TaSi2P4 (space group R3m, rhombohedral) / r²SCAN+rVV10 (remark: the magnetic order is undecided) / maximum on-site magnetic moment: 0.18 μB / Js: 0.00 T / abs(P(EF)): 0.00 % / energy gain of the FM state over the most stable alternative spin configuration: -4 meV per magnetic atom
chromia (space group R-3c, rhombohedral) / r²SCAN+U / maximum on-site magnetic moment: 2.40 μB / Js: 0.00 T / energy gain of the FM state over the most stable alternative spin configuration: -46 meV per magnetic atom [measured: ordered moment = 2.76 μB (corundum, for Cr)]
Cu4Pr4Ba (space group Immm, orthorhombic) / r²SCAN+rVV10 (remark: 4f moments left out; the magnetic order is undecided) / maximum on-site magnetic moment: 0.07 μB / Js: 0.03 T / abs(P(EF)): 7 %
Ni2P2O7 (space group Fdd2) / r²SCAN+U / maximum on-site magnetic moment: 1.72 μB / Js: 0.00 T / energy gain of the FM state over the most stable alternative spin configuration: -1 meV per magnetic atom